{"formula": "orthorhombic N", "sg": "C2221", "case": "external pressure of 1.5 GPa", "xc": "MS1", "onset of strong absorption (10 per μm) [eV]": 8.567, "reflectance at 589 nm [%]": 3.416, "refractive index at 589 nm": 1.453, "extinction coefficient at 589 nm": 0.000, "refractive index at 193 nm": 1.604, "extinction coefficient at 193 nm": 0.000, "lab value": "N2 (solid) at ambient pressure: refractive index 1.22 (4 K)"}
{"formula": "4H-SnS2", "case": "-2% axial strain in the [11-20] direction", "xc": "HSE06+D3", "onset of strong absorption (10 per μm) [eV]": 3.792, "reflectance at 589 nm [%]": 20.36, "refractive index at 589 nm": 2.645, "extinction coefficient at 589 nm": 0.000, "refractive index at 193 nm": 2.867, "extinction coefficient at 193 nm": 1.846, "lab value": "unstrained SnS2 (P-3m1): refractive index 2.16 (along c)"}
{"formula": "trigonal ZrHf2S5Se", "sg": "P3m1", "xc": "HSE06+D3(BJ)", "onset of strong absorption (10 per μm) [eV]": 2.527, "reflectance at 589 nm [%]": 29.14, "refractive index at 589 nm": 3.346, "extinction coefficient at 589 nm": 0.007, "refractive index at 193 nm": 2.599, "extinction coefficient at 193 nm": 1.729}
{"formula": "KVBr6", "sg": "F-43m", "xc": "hybrid DFT (HSE06)", "onset of strong absorption (10 per μm) [eV]": 1.751, "reflectance at 589 nm [%]": 30.38, "refractive index at 589 nm": 1.953, "extinction coefficient at 589 nm": 1.581, "refractive index at 193 nm": 1.141, "extinction coefficient at 193 nm": 0.939}
{"formula": "Y5AgSe8", "sg": "I-4", "xc": "MS2", "onset of strong absorption (10 per μm) [eV]": 2.396, "reflectance at 589 nm [%]": 33.54, "refractive index at 589 nm": 3.747, "extinction coefficient at 589 nm": 0.134, "refractive index at 193 nm": 1.891, "extinction coefficient at 193 nm": 1.975}
{"formula": "cubic AgBC4N4", "sg": "P-43m", "case": "(001) in-plane biaxial strain of -0.8%", "xc": "hybrid DFT (HSE06)", "onset of strong absorption (10 per μm) [eV]": 6.111, "reflectance at 589 nm [%]": 4.657, "refractive index at 589 nm": 1.550, "extinction coefficient at 589 nm": 0.000, "refractive index at 193 nm": 1.886, "extinction coefficient at 193 nm": 0.465}
{"formula": "chalcopyrite GaAgSe2", "xc": "rSCAN", "onset of strong absorption (10 per μm) [eV]": 2.246, "reflectance at 589 nm [%]": 27.67, "refractive index at 589 nm": 3.174, "extinction coefficient at 589 nm": 0.362, "refractive index at 193 nm": 2.206, "extinction coefficient at 193 nm": 1.849, "lab value": "refractive index 2.8 (chalcopyrite)"}
{"formula": "cubic PdFr2F6", "sg": "Fm-3m", "xc": "DFT (PBEsol)", "onset of strong absorption (10 per μm) [eV]": 3.912, "reflectance at 589 nm [%]": 8.086, "refractive index at 589 nm": 1.795, "extinction coefficient at 589 nm": 0.000, "refractive index at 193 nm": 1.038, "extinction coefficient at 193 nm": 0.059}
{"formula": "monoclinic Pb2SeTe", "sg": "Cm", "xc": "rev-vdW-DF2", "onset of strong absorption (10 per μm) [eV]": 1.255, "reflectance at 589 nm [%]": 59.22, "refractive index at 589 nm": 4.947, "extinction coefficient at 589 nm": 3.627, "refractive index at 193 nm": 0.731, "extinction coefficient at 193 nm": 1.492}
{"formula": "wurtzite-stannite HgCu2SiSe4", "xc": "r2SCANh", "onset of strong absorption (10 per μm) [eV]": 2.114, "reflectance at 589 nm [%]": 28.94, "refractive index at 589 nm": 3.257, "extinction coefficient at 589 nm": 0.461, "refractive index at 193 nm": 2.284, "extinction coefficient at 193 nm": 1.458}
{"formula": "SeO2", "sg": "P42/mbc", "case": "+2.25% shear strain between [110] and [001]", "xc": "B3LYP", "onset of strong absorption (10 per μm) [eV]": 5.764, "reflectance at 589 nm [%]": 10.86, "refractive index at 589 nm": 1.983, "extinction coefficient at 589 nm": 0.000, "refractive index at 193 nm": 2.880, "extinction coefficient at 193 nm": 0.863, "lab value": "unstrained SeO2 (P42/mbc): refractive index 1.76 (at 589 nm)"}
{"formula": "rhombohedral Pd2TiZrSi2", "sg": "R3m", "case": "(11-20) in-plane biaxial strain of +0.8%", "xc": "DFT (r2SCAN)", "onset of strong absorption (10 per μm) [eV]": 1.637, "reflectance at 589 nm [%]": 56.22, "refractive index at 589 nm": 5.663, "extinction coefficient at 589 nm": 2.710, "refractive index at 193 nm": 1.737, "extinction coefficient at 193 nm": 2.649}